Simulation summary

wurtzite AlN, defect pair of a S-for-N substitution and a Zn-for-Al substitution (S(N)–Zn(Al)), charge +1, spin 1/2, about Cs symmetry, nucleus: Al with 4 N at 1.89 to 1.91 Å, 1.91 Å from the atom with the most spin; DD-PBE0 on HSE06 geometries; quadrupole coupling eQVzz/h of ²⁷Al: 3.54 MHz; net spin on the atom (in its Voronoi cell): -0.004 electrons